compound, symmetry, functional, unscreened free-electron (Drude) plasma energy [eV], lowest plasmon frequency [eV], LSPR quality factor −ε′/ε″ (λ = 633 nm), opaque-surface solar absorptance α_sol [%], visible transmittance T_vis at a film thickness of 10 nm [%], "mean ε2 over 800–2500 nm (interband only, no Drude term)"
MgTi₃, P6̄m2, r²SCAN, 2.75, 9.91, 0.23, 39, 26, 47